Calculated properties

When the band of the symmetric C-H stretch of CH2 bonded to C and Si (one mode per cell) at the reacting site after the step O-H* + Si(nPr)(OMe)3 → O-Si(nPr)(OMe)2* + MeOH on (101)-oriented alpha-cristobalite SiO₂ with 4.9 Q3 Si-OH surface sites per nm² (in-plane cell area of 1.6 nm²) is calculated with rev-vdW-DF2 (remark: not checked against measurements; the product may have lower forms), the infrared intensity (per cell, field normal to the surface) is 3.8 km/mol.

When the band of the rock of NH2 bonded to Si (one mode per cell) at the reacting site after the step N-H* + SiH3(NiPr2) → N-SiH3* + HNiPr2 on β-Si₃N₄(0001) with 6.0 NH₂/nm² and 6.0 NH/nm² (in-plane cell area of 1.5 nm²) is calculated with r2SCAN+rVV10 (remark: not checked against measurements; the product may have lower forms; less sure, as it couples to atoms that were held), the infrared intensity (per cell, field normal to the surface) is 0.0 km/mol.

When the band of the Ge-B stretch of BH2 bonded to two Ge (mixed with the skeletal bend at GeH bonded to B, Ge and two Si; the higher in wavenumber of 2 such; one mode per cell) at the reacting site after the step BH3(g) → BH2* + H* (at the two atoms of one dimer (bare Ge and bare Ge)) on clean Si(001)-2×1 (2.4 nm² cell) is calculated with DFT-PBEsol (remark: not checked against measurements; the product may have lower forms; rough, from few k-points), the infrared intensity (per cell, summed over both in-plane directions) is 30 km/mol.

We ran r2SCAN+rVV10 on the band of the rock of CH3 bonded to Si (mixed with the antisymmetric Si-C stretch of CH3 bonded to Si; the 3rd highest in wavenumber of 3 such; 3 modes per cell) at the reacting site after the step O-H* + SiMe3Cl → O-SiMe3* + HCl on hydroxyl-terminated monoclinic HfO₂(1̄11) with 2.3 terminal and 2.3 bridged OH per nm² (in-plane cell area of 1.3 nm²) (remark: not checked against measurements; the product may have lower forms) and found that its infrared intensity (per cell, field normal to the surface) is 0.4 km/mol.